Formula, Symmetry, System, Theory, Remark, Result
amorphous 1:2:1 indium-gallium-zinc oxide, -, "O atom (bonded to 2 Ga and 1 Zn; 2.84 Å from the defect) at an O vacancy holding two H (charge +2; as one H on metal and a hydroxyl; the missing O was bonded to 1 In, 2 Ga and 1 Zn; nearest metals Zn at 1.8 Å, In at 2.0 Å, Ga at 2.4 Å, Ga at 2.8 Å and Ga at 3.2 Å)", DFT (r2SCAN), "not checked against measurements; a learned potential made the glass; includes a lasting rearrangement of the glass; without the cell's charged background, about 0.2 eV higher per unit of positive charge; with the core hole its sign may differ", "initial-state contribution to the O 1s binding energy shift from the average over O atoms in the defect-free film 0.38 eV; O 1s binding energy shift in the initial-state approximation, relative to the same atom without the defect 0.30 eV"
adsorbed CH₃C(CH₂)CH₃ on Si-terminated Mo₃Si(110), -, -, r²SCAN+rVV10//rev-vdW-DF2, the same calculation in rev-vdW-DF2 missed its lab check, binding energy to the surface (negative if bound) -0.65 eV; ΔE_f [CH₄(g)/H₂(g) reference] 3.05 eV
Rh(CH3CH(CH2)CH3)(PF3)2 adsorbed on Al/Rh-terminated RhAl(110), -, -, rev-vdW-DF2, this method missed its lab check, "formation energy referenced to solid Rh and gas-phase CH₄, HF, PH₃ and H₂ -2.62 eV"
Mo substituting for Si at the coincidence interface of tetragonal MoSi2(110) with Ti(0001), -, "1 antisite per 0.71 nm², 4:9 surface-cell coincidence, twist 0.1°, Ti strain 2.8% and 2.5%", DFT (r2SCAN), "not checked against measurements; an idealized interface, with no sites tried inside the Ti; a lower, rearranged form isn't counted; the conductor would break within itself first", free-surface segregation energy from a substitutional site in bulk MoSi2 (negative if bound) (antisite atom on the Ti fracture surface) -0.58 eV
polar orthorhombic (Pca21) Hf0.5Zr0.5O2 with Si on 6.25% of the cation sites, -, "(001) film at -3% biaxial strain, one quasi-random Hf15Zr15Si2O64 cell, uniform polarization reversal with oxygen crossing the cation planes, through Pbcm", r²SCAN+rVV10, -, average volume per cation in the transition-state structure 31.89 Å^3; theoretical band-gap energy (at the transition state) 4.33 eV
reaction AlH2(Me-amd)* → AlH(Me-amd)* + H* on Al/Co-terminated CoAl(110), -, "Me-amd: N,N'-dimethylacetamidinate", optB88-vdW//rev-vdW-DF2, this method puts whole depositions too far uphill, "reaction energy E_rxn, non-interacting separate adsorbates -0.09 eV"
gas-phase reaction Al(OEt)3 → Al(OEt)2 + OEt, -, -, PBE0-D3(BJ), not checked against measurements, "bond dissociation enthalpy, ΔH_298 447.0 kJ mol⁻¹; reaction entropy at 298 K and 1 bar 206 J/(mol K)"
ligand redistribution SiH₂I₂(g) + Zn(C₂H₅)₂(g) → SiH₂ICH₂CH₃(g) + Zn(C₂H₅)I(g), -, -, ωB97M-V//ωB97X-D3(BJ), not checked against measurements, 298 K activation enthalpy for the singlet channel measured from the separated-reactant asymptote 62.7 kJ mol⁻¹
gaseous CoMe(CO)4, -, name: tetracarbonyl(methyl)cobalt, ωB97M-V//ωB97X-D3(BJ), not checked against measurements; spin-contaminated, vertical detachment energy of the rearranged anion 2.42 eV
reduced-density amorphous InGaZnO₄ (ρ = 5.24 g cm⁻³), -, "O atom (neighbours Ga at 1.86 Å (which has 4 O), In at 2.08 Å (4 O), In at 2.12 Å (5 O); 2.5 Å from the defect) at an O vacancy (charge +1; the missing O was bonded to 1 In and 2 Zn; nearest metals Zn at 2.0 Å, In at 2.2 Å, Zn at 2.9 Å, Ga at 3.1 Å and Ga at 3.3 Å)", LAK on r²SCAN geometries, not checked against measurements; a learned potential made the glass; it may ionize in a larger cell; this form is never the stable one in HSE06, ¹⁷O a_iso -111 MHz; oxygen-17 principal hyperfine parameter A of smallest magnitude -105 MHz; intermediate-magnitude principal component of the oxygen-17 hyperfine interaction -105 MHz; principal value of A(¹⁷O) with the largest magnitude -122 MHz
an extra Al atom in borosilicate glass with four B to 15 Si, -, "charge +1, mean over cells", PBEsol on r²SCAN geometries, not checked against measurements; the glass is a bond-switching model, barrier for 10 Å migration out of its deepest site 2.46 eV
the gas-phase reaction SiMe2(NMe2)2 + H2O → SiMe2(NMe2)(OH) + HNMe2, -, -, PBE0-D3(BJ), -, imaginary frequency of the transition state (absolute value) 575 cm^-1; O···H separation in the TS structure for the bond undergoing scission 1.344 Å; Si···N separation in the TS structure for the bond undergoing scission 1.908 Å; N···H separation in the TS structure for the nascent bond 1.151 Å; Si···O separation in the TS structure for the nascent bond 2.214 Å
gaseous GaMe(NH2)⁻, -, anion of: amido(methyl)gallium, ωB97M-V//ωB97X-D3(BJ), -, ground-state 2S + 1 value 1
H₃O⁺-promoted hydrolysis of the Si–Cl bond of SiCl₂(OH)-Cl in aqueous acid, -, "1 M etchant, 3 more waters treated explicitly, associative channel", ωB97M-V/C-PCM//B3LYP-D4, "this method missed its lab check; in ωB97M-V/SMD it lies below a neighboring minimum, so is no barrier from that side; probably too high, as the hydronium must stay beside the bond", free energy of the hydrogen-transfer transition state TS2 with respect to the isolated reactants at 25 °C 79.2 kJ mol⁻¹
gaseous ReBr2, -, name: rhenium dibromide, ωB97X-D3(BJ), -, Hirshfeld partial charge on rhenium 0.43 e; Hirshfeld net atomic charge on each bromine -0.21 e; spin population (Hirshfeld) of the rhenium atom 4.54; Hirshfeld N_α − N_β for each Br atom 0.23
Sn₃CuZr₅, P6₃/mcm, at the r2SCAN equilibrium geometry, r²SCAN + spin-orbit coupling, -, "ρ₀λ product along a (constant mean free path approximation) 37.5 ×10⁻¹⁶ Ω m²; ρ₀λ product along c (constant mean free path approximation) 11.1 ×10⁻¹⁶ Ω m²; ρλ (constant λ, from direction-averaged σ) 20.9 ×10⁻¹⁶ Ω m²"
zinc orthostannate, P4₁22, Pb replacing Sn, hybrid DFT (HSE06), this charge state isn't settled, "nearest-neighbour Pb–O distance, charge state 0 2.10 Å; Δr(Pb) from the lattice site, q = 0 0.04 Å"
surface reaction NH₃(ads) + F(ads) → NH₂(ads) + HF(ads) on Co(0001), -, -, optB88-vdW//rev-vdW-DF2, the same calculation in rev-vdW-DF2 missed its lab check, activation energy relative to the separately adsorbed reactants 0.87 eV
amorphous Si₃N₄ surface with 4.3 NH₂ nm⁻² and 4.3 NH nm⁻², -, "reaction N-H* + HfCp(NMe2)3 → N-Hf(C5H5)(NMe2)2* + HNMe2 (HfCp(NMe2)3 = (cyclopentadienyl)tris(dimethylamido)hafnium) at a full inhibitor layer of butyltrihydroxysilane (bound by Si(nBu)(OH)3 + NH2* → SiC4H11O3* + NH3; 3.4 per nm²), less one molecule per cell,, in-plane cell area 1.16 nm²", ωB97M-V//r²SCAN+rVV10, not checked against measurements; an unconfirmed saddle; its edge-sharing tetrahedra may be unusually reactive; one patch of a glass that a learned potential made; the reference layer relaxed to a lower form; the slab has a lower form, "energy of the transition state with respect to the separated reactants 0.87 eV; E_TS − E_IS, with the adsorbed state as initial state (IS) 2.09 eV; shift of the transition-state energy by the inhibitor, inhibited less uninhibited surface, each at its best site 1.41 eV"
non-crystalline In-Zn oxide of metal composition In:Zn = 1:2, -, "O atom (bonded to 1 In and 2 Zn; to 2 In and 2 Zn without the defect; 3.82 Å from the defect) at an O vacancy holding two H (charge +2; as one H on metal and a hydroxyl; the missing O was bonded to 2 In and 2 Zn; nearest metals Zn at 2.0 Å, In at 2.1 Å, In at 2.6 Å, Zn at 3.0 Å and Zn at 3.0 Å)", LAK on r²SCAN geometries, such values missed their lab check; a learned potential made the glass, NQCC C_Q for ¹⁷O 2.24 MHz
diamond-cubic Ge, Fd-3m, "Ru on Ge's site, net spin 0 μB at charge 0 and 1 μB at charge -1", DD-r²SCAN, one charge would lose its carrier to a band, configuration coordinate displacement ΔQ for the 0/-1 transition 2.29 amu^½ Å; peak atomic displacement for the 0/-1 charge-state pair 0.10 Å
alpha-aluminum oxide, -, "As replacing Al, charge -3, spin 1/2, about C1 symmetry, nucleus: Al with 6 O at 1.85 to 2.02 Å, 2.67 Å from the atom with the most spin", hybrid DFT (HSE06), this charge is never the stable one; the isotropic part lacks core polarization, smallest-magnitude principal component of A(²⁷Al) 12.8 MHz; intermediate-magnitude principal value of the ²⁷Al hyperfine tensor 12.9 MHz; largest-magnitude principal value of the ²⁷Al hyperfine tensor 27.8 MHz
1/2 Ga₂Br₆(s) → GaBr₃(g), -, "molecular crystal, SG P21/c, 2 f.u./primitive cell", rev-vdW-DF2, this method missed its lab check on differences between like compounds, ΔE_ZPE (gas minus crystal) -1.7 kJ mol⁻¹
gaseous SnMe3, -, name: trimethyltin, ωB97M-V//ωB97X-D3(BJ), -, contribution of tin 5p atomic orbitals to the molecular orbital holding the excess electron in the relaxed anion 53 %; contribution of tin 5s atomic orbitals to the molecular orbital holding the excess electron in the relaxed anion 22 %; contribution of carbon 2p atomic orbitals to the molecular orbital holding the excess electron in the relaxed anion 13 %; contribution of hydrogen 1s atomic orbitals to the molecular orbital holding the excess electron in the relaxed anion 6 %; √⟨r²⟩ of the excess-electron orbital at the anion's equilibrium structure 2.1 Å